| Formula | System | Functional | Remark | Initial-state Bader charge of Al (no core hole) [e] | Final-state partial charge on Al from Bader analysis, including the charge of the core hole [e] | Bader electrons gained by the adsorbate upon core-hole creation (overestimates the charge transfer) |
|---|---|---|---|---|---|---|
| AlN(0001) with 0.75 ML NH2 and 0.25 ML NH3 together capping every top Al atom | Al atom (bonded to 3 C, and to N of the surface) of intact adsorbed AlEt3, coverage 1.00 per nm² | r2SCAN on r2SCAN+rVV10 geometries | the slab has an unscreened polarization field | 2.28 | 2.26 | 0.22 |